Simulation summary

[PBEsol] europium(III) oxyiodide (EuOI) [P4/nmm, #129]: energy to promote an f electron to empty band states (Hubbard-I limit) = 8.2 eV
[r²SCAN] TcO3·H2O [Cm]: atomic volume = 10.7 Å^3/atom
[r²SCAN] copper(I) ferrite (CuFeO2) [I-42d, #122]: mass per unit volume = 5.44 g/cc, energy of cohesion = 4.71 eV/atom [experiment: CuFeO2 (delafossite, R-3m): density = 5.41 g/cm³]
[PBE] Sc2Si [Fm-3m, #225]: formation energy from the elements = -0.51 eV/atom